Simulation summary

r2SCAN+D3(BJ) predicts that a two-dimensional crystal of Bi$_{2}$Sb$_{4}$Te$_{9}$ [No. 8] (1-layer) has a conduction band minimum below the vacuum level of 4.2 eV.
DFT (PBEsol) predicts that N substituting for O (site 2 of 8) in HfTi3O8 [Cm] (4.17% N) has a net μ$_{spin}$ per cell of 1 μB and a largest single-site spin moment (m$_{max}$) of 0.492 μB.